Calculated properties

compound & system & theory & remark & XPS binding-energy shift of Si 2p from the same atom's defect-free value [eV] \\
\hline
SiO2 on Si(001) under 1.5% biaxial compression & Si atom (bonded to 3 Si at 2.34 to 2.40 Å; 3.5 Å from the defect's centre; 7.6 Å into the Si from the interface) at a Si vacancy (charge -1; spin moment 1 μB; 7.7 Å into the Si from the interface) in a stack & HSE06 ΔSCF & atoms' shifts narrowly missed their lab check; one small model of the interface; the mean of any spin-split line; the frozen core made Si's shifts 12% too large in test molecules; not converged with the cell's size & -0.74 \\